Crystal & System & Theory & Remark & Pressure derivative of the migration barrier, dE_m/dP [Å³] \\
\hline
bromellite (BeO) & silver interstitial migration, path: the lowest for long-range travel within one plane, charge 0 & DFT-r2SCAN & a rival form or path lies close; not checked against measurements & 3.6 \\